cubic La3ScP4 (Pm-3m, No. 221) by PET-OMAD-S (machine-learned potential) (remark: doubtful: the cell and its end members may not have kept one structure) → energy relative to the composition-weighted average of LaP and ScP in their Fm-3m forms 103.8 meV atom⁻¹